T2-MgAl₂C₂ by evGW0 => calculated electronic band gap 2.81 eV
Ni2BeSi2 in P-3m1, interstitial H by r²SCAN => binding energy (BE) of one additional H atom -1.31 eV, volume change on inserting one H atom 2.7 Å^3, change in total magnetization of the cell upon insertion of one H atom 0.00 Bohr magnetons
Al2 B9 Nd2 in I4/mmm by r²SCAN => average volume per atom 12.0 Å^3/atom
BeHfN2 in Cm by r²SCAN => calculated electronic band gap 2.20 eV
Ag1 Al17 O32 Zn6 in P-4m2 by HISS => HISS-predicted energy gap 4.10 eV
Dy1 Na1 O8 Pd6 in Pm-3 by r²SCAN => density 8.30 g/cm^3, decomposition energy (negative if stable) -34 meV/atom
Er5 Ge3 Os1 in P6₃/mcm, neutral osmium-site vacancy (V_{Os}), under osmium-rich conditions by r²SCAN => E_f -1.37 eV
Al2 B1 Ca2 Ru2 in I4/mmm by r²SCAN => density 4.24 g/cm^3, decomposition energy (negative if stable) 16 meV/atom, E_coh per atom 4.79 eV atom⁻¹, density of states at the Fermi level 0.45 per eV per atom
Mg2 O8 Ti3 in P6₃mc by DD-RSH-CAM => calculated electronic band gap 5.76 eV
Ca2 Ge4 Sc3 in Pnma by r²SCAN => density 4.30 g/cm^3, decomposition energy (negative if stable) -31 meV/atom, E_coh per atom 4.41 eV atom⁻¹, density of states at the Fermi level 0.47 per eV per atom
Ge1 Li2 Mg1 S4 in I-4 by r²SCAN => EST(h⁺) 0.36 eV, depth of the hole polaron level 1.28 eV
Y2CSe in P63/mmc, (10-12) surface by r²SCAN => surface energy σ 1.22 J/m²
As3 Rh6 Sb1 Sr1 in P-6m2 by LDA => shear modulus 63 GPa, elastic modulus (E) 170 GPa
Ac1 C2 Ni1 in Amm2, (100) slab, ISPIN = 1 by PBEsol => work function φ 2.55 eV
As4 Be1 Si2 Zn1 in I-4 by r²SCAN => density 4.43 g/cm^3, decomposition energy (negative if stable) 10 meV/atom, E_coh per atom 3.54 eV atom⁻¹
Al4 Cs1 Li1 Sb2 Te4 in I-4m2 by r2SCAN+rVV10 => density 4.37 g/cm^3, decomposition energy (negative if stable) 30 meV/atom, E_coh per atom 3.40 eV atom⁻¹
Br2 Cd1 Li2 Mg1 Te2 in Pmc2₁ by r²SCAN => formation enthalpy -1.24 eV atom⁻¹
S1 Ta1 Zr1 in P4/nmm by r²SCAN => B0 115 GPa
Ba2 Cu2 Ga1 in Immm, (010) slab by PBEsol => work function φ 2.32 eV
Cs2MgI2Br2 in I4/mmm by r²SCAN => average volume per atom 43.6 Å^3/atom
Al1 Cu14 Sc1 in Pmm2 by r²SCAN => formation enthalpy -0.08 eV atom⁻¹
Cs2 Te3 Ti1 in C2/m by r2SCAN+rVV10 => magnetization M 0.00 μB per atom
Ge1 Li2 O4 Pd1 in Pnnm, (001) slab by r²SCAN => surface energy σ 0.72 J/m²
Hf1 Hg2 Mn1 in P4/nmm by r²SCAN => formation enthalpy -0.02 eV atom⁻¹
S24 V13 in C2/m by r²SCAN (remark: the magnetic order is undecided) => maximum local magnetic moment 1.52 Bohr magnetons, saturation magnetization 0.13 T, magnitude of the spin polarization at the Fermi level 25 %
Gd2Ge2O7 in P41212 by BEEF-vdW => maximum local magnetic moment 6.82 Bohr magnetons, saturation magnetization 0.00 T, lowest energy among non-FM spin configurations, referenced to FM -2 meV per magnetic atom
Al9 Co2 K1 in P6/mmm by r²SCAN => formation enthalpy -0.29 eV atom⁻¹
C4 Hf1 Ti2 W1 in P6₃/mmc, (10-10) slab by r²SCAN => work function φ 3.98 eV
LiYO2 in R-3m by r²SCAN => density 4.35 g/cm^3, decomposition energy (negative if stable) 106 meV/atom, E_coh per atom 5.91 eV atom⁻¹ [experiment: LiYO2 (phase not stated): density 4.12 g/cm³]
Cr7 Mg5 O16 in Cmm2 by r²SCAN => average volume per atom 10.3 Å^3/atom
B16 Cu1 Ta15 in Pmm2, ISPIN = 1 by r²SCAN => formation enthalpy -0.77 eV atom⁻¹
AgIrO3 in Pmma by r²SCAN (remark: the magnetic order is undecided) => maximum local magnetic moment 0.12 Bohr magnetons, saturation magnetization 0.05 T, magnitude of the spin polarization at the Fermi level 11 %, lowest energy among non-FM spin configurations, referenced to FM 1.6 meV per magnetic atom